First-principles data

r2SCAN shifted to the HSE06 gap predicts that Li2PdTeO6 (space group Pnn2, No. 34) has a refractive index n along [100] at λ = 589 nm of 2.23, a refractive index n along [010] at λ = 589 nm of 2.46 and a refractive index n_c at 589 nm of 2.43. DFT (r2SCAN) gives Zr2Rh5Ge (space group Pbam, No. 55) a bulk modulus B of 216 GPa. DFT (r2SCAN) gives Mg3Pt5 (space group Pbam, No. 55) a Pt 5d partial density of states at the Fermi level per eV per Pt atom of 0.50. r2SCAN + spin-orbit coupling predicts that Mg3ZnO4 (space group R-3m, No. 166) has a spin splitting of the valence band of 0.00 meV, a valence-band spin-splitting coefficient α of 0.00 eV Å, a conduction-band spin splitting of 0.00 meV and a conduction-band spin-splitting coefficient α of 0.00 eV Å. r2SCAN+U predicts that NbVF6 (space group P-1) has a stiffness coefficient c45 of -1.8 GPa, a stiffness coefficient c46 of -1.8 GPa and a stiffness coefficient c56 of -23.7 GPa. DFT (r2SCAN) predicts that recoil-free γ-ray resonance absorption by neptunium-237 in NpCoC2 (space group Amm2, No. 38) has a chemical isomer shift of neptunium with respect to NpAl2 of 10 mm/s. hybrid DFT (HSE06) predicts that BaSrGe (space group Pnma) has a calculated band-gap energy of 0.34 eV. DFT (r2SCAN) gives K3Na2TlF9 (space group P-3m1, No. 164) a mean Bader effective charge Q_B of K of 0.91 e, a mean Bader effective charge Q_B of Na of 0.89 e, a mean Bader effective charge Q_B of Tl of 1.94 e and a mean Bader effective charge Q_B of F of -0.72 e. r2SCAN+rVV10 predicts that C10H8ClN (space group Pca2_1, No. 29) has an abs(C_Q) for Cl of 69.6 MHz and a highest NQR transition frequency for Cl of 34.9 MHz. r2SCAN+U predicts that Cr2TiO5 (space group Cmcm) has a stiffness coefficient c44 of 115 GPa, a stiffness coefficient c55 of 99.7 GPa and a stiffness coefficient c66 of 45.5 GPa. DFT (r2SCAN) predicts that Sr2AgGe2 (space group C2/m) has an unscreened Drude plasma energy of 2.55 eV, a smallest principal Drude plasma energy ħω_p of 1.55 eV, a lowest-energy plasmon of 12.22 eV, a solar absorptance at zero transmittance of 58 %, a fraction of daylight transmitted by a 10-nm-thick film of 32 % and a width of the hyperbolic region of 0.05 eV. r2SCAN+U gives Ca2CrF8 (space group P-1, No. 2) a magnetic moment of 0.18 μ_B/atom. DFT (r2SCAN) gives MgZrRhIr (space group F-43m) a reflection dip wavelength λ_dip of 460 nm and a reflectance at the dip of 36 %. DFT (r2SCAN) predicts that Cu3CrSe4 (space group P-43m) has a copper site moment of -0.12 μ_B, a chromium site moment of 1.76 μ_B and a selenium site moment of -0.09 μ_B. DFT (r2SCAN) gives La3Ir7Cu2 (space group R-3m, No. 166) a bare plasma frequency ω_pl of 2.48 eV, an rms band velocity at the Fermi level of 2.72 ×10⁵ m/s, a product of resistivity and mean free path of 23.7 ×10⁻¹⁶ Ω m², a minimum plasma frequency of 2.08 eV, a maximum plasma energy ħω_p of 2.66 eV and a resistivity × MFP along the best axis of 21.5 ×10⁻¹⁶ Ω m². r2SCAN+rVV10 predicts that CeTe2S (space group Cmcm, No. 63) has an average atomic basin volume of cerium from Bader analysis of 20.8 Å^3, an average atomic basin volume of tellurium from Bader analysis of 31.7 Å^3 and an average atomic basin volume of sulfur from Bader analysis of 28.4 Å^3.